Formula	System	Functional	Remark	Isotropic ⁶⁹Ga hyperfine coupling a [MHz]	Axial ⁶⁹Ga hyperfine coupling b (A∥ = a + 2b) [MHz]
hexagonal GaN	Nb-on-Ga substitution, charge 0, spin 1, about C3v symmetry, nucleus: Ga with 4 N at 1.94 to 1.97 Å, 3.09 Å from the atom with the most spin, mean of 3 alike	PBEsol on HSE06 geometries	the isotropic part lacks core polarization	68.1	1.33